[r2SCAN] Cr2NiRu [P4/mmm, No. 123]: color coordinate L* = 84, a* = -2, CIELAB b* = 1, C*ab = 2
[r2SCAN] CuIr2Te4 [Fd-3m, No. 227]: color coordinate L* = 71, a* = 2, CIELAB b* = -5, C*ab = 5
[r2SCAN] RhPtSn4 [P4/mmm, No. 123]: color coordinate L* = 78, a* = -3, CIELAB b* = -2, C*ab = 4
[r2SCAN] Ta2MoB6 [P6/mmm, No. 191]: color coordinate L* = 86, a* = 1, CIELAB b* = 0.00, C*ab = 1
[r2SCAN+rVV10] LaPd2Bi2 [P2_1/m, No. 11]: color coordinate L* = 76, a* = -2, CIELAB b* = 3, C*ab = 4
[r2SCAN] Ba2AgAu6Sn [C2/m, No. 12]: color coordinate L* = 82, a* = -1, CIELAB b* = 6, C*ab = 6
[r2SCAN] ScZrRuAg [P4mm, No. 99]: color coordinate L* = 74, a* = 0.00, CIELAB b* = 3, C*ab = 3
[r2SCAN] MgRh2Ga [Fm-3m, No. 225]: color coordinate L* = 76, a* = -1, CIELAB b* = 3, C*ab = 3
[r2SCAN] ScMgZr2 [Pmm2]: color coordinate L* = 80, a* = 1, CIELAB b* = 2, C*ab = 2
[r2SCAN] Pt7Ag3 [Amm2, No. 38]: color coordinate L* = 87, a* = 0.00, CIELAB b* = 5, C*ab = 5
[r2SCAN] Sc2NiAl4Si2 [I4/mmm]: color coordinate L* = 75, a* = 1, CIELAB b* = -2, C*ab = 2
[r2SCAN] TiCrRhZn [F-43m, No. 216]: color coordinate L* = 77, a* = 3, CIELAB b* = 2, C*ab = 4
[r2SCAN] Nb2NiGe2 [C2/m, No. 12]: color coordinate L* = 77, a* = 2, CIELAB b* = 3, C*ab = 3
[r2SCAN] Sc3MgO [Pmmm, No. 47]: color coordinate L* = 80, a* = -1, CIELAB b* = 11, C*ab = 11
[r2SCAN] RhPt [Pmmn, No. 59]: color coordinate L* = 92, a* = -1, CIELAB b* = 3, C*ab = 3
[r2SCAN] Cu4Au5In [P4/mmm, No. 123]: color coordinate L* = 86, a* = 2, CIELAB b* = 12, C*ab = 12